Computed values

We ran DD-r²SCANH on KNaAu2Se2 in Amm2 and found that its theoretical band-gap energy is 3.2 eV.